Q: What does r2SCAN meta-GGA give for the (10-1) Al12Fe7 surface [P-1] (terminated by Al over Al, FeAl2, Al, Fe5Al2, Al, FeAl2, Al, Al, Al and FeAl3)?
A: The local magnetic moment of the topmost Fe atoms is 2.79 Bohr magnetons.

Q: What does r²SCAN with HSE06 band edges give for La on Sr's site in Sr3W2O9 [C2/c] (site 4e at 0 0.24 0.25, in the growth that favours it most) (remark: further charges may be stable)?
A: The formation energy with the Fermi level at midgap is -1.35 eV.

Q: What does r²SCAN+rVV10 with HSE06 band edges give for fluorine incorporated on the tellurium sublattice in AlGaTe3 [Cc] (site 4a at 0.4 0.08 0.65) (remark: further charges may be stable)?
A: The charge-state transition level (+1/-1) referenced to the VBM is 0.63 eV and the charge-state transition level (+1/-1) under the CBM is 0.77 eV.

Task: estimate the r2SCAN meta-GGA result for the (001) surface of Zr2Ag [I4/mmm] (ending in half a plane of Ag over Zr).
Answer: specific surface energy 1.37 J/m²

Task: estimate the r2SCAN meta-GGA result for the (001) Al4AuCu surface [P4/mmm] (terminated by Au over 2 Al).
Answer: WF 4.09 eV

Q: What does r2SCAN meta-GGA give for the (10-11) GaInO3 II surface (terminated by half a plane of In over 2 O)?
A: The specific surface energy is 1.47 J/m².

Task: estimate the HSE06 hybrid DFT result for Si on Ge's site next to interstitial H in alpha-quartz GeO2 [P3121] (remark: the host may rearrange around Si_Ge–H_i(-1)).
Answer: charge-state transition level (+1/-1) referenced to the VBM 4.77 eV and charge-state transition level (+1/-1) under the CBM 0.70 eV

Q: What does r2SCAN meta-GGA give for the (001) Pt2Ta surface [Cmcm] (terminated by Pt2Ta over Pt2Ta)?
A: The WF is 4.96 eV.

Task: estimate the r2SCAN meta-GGA result for the (0001) Nb4FeS8 surface [P6_3/mmc] (terminated by Fe over 4 S and, on the other side, terminated by 4 S over 4 Nb).
Answer: mean surface excess energy per unit area 0.52 J/m² and average isotropic surface stress (positive = tensile) -0.1 N/m

Q: What does r²SCAN+rVV10 give for Bi2Ba3Te2S4 [R-3m]?
A: The layer exfoliation energy is 18.0 meV/Å², the energy per atom required to isolate a layer from the bulk is 28 meV/atom and the single-layer ionization energy (IE) is 6.13 eV.

Q: What does DD-RSH-CAM give for antisite yttrium on the molybdenum sublattice in Y2MoO12Se3 [P-1]?
A: The charge-state transition level (+2/-1) referenced to the VBM is 2.66 eV, the charge-state transition level (+2/-1) under the CBM is 2.71 eV, the charge-state transition level (-1/-3) referenced to the VBM is 4.10 eV and the charge-state transition level (-1/-3) under the CBM is 1.27 eV.

Task: estimate the r²SCAN with HSE06 band edges result for copper in an interstitial position in Ca4CN4 [Pnma] (remark: further charges may be stable).
Answer: ZPL (h⁺ capture at q = -3) 2.49 eV, lattice relaxation energy for hole capture by the -3 charge state 0.84 eV, mean phonon energy ħω for hole capture at q = -3 69 meV, classical barrier for nonradiative hole capture in charge state -3 0.81 eV, Eem (radiative h⁺ capture, initial charge -3) 1.65 eV and PL FWHM (300 K, hole capture, initial charge -3) 0.61 eV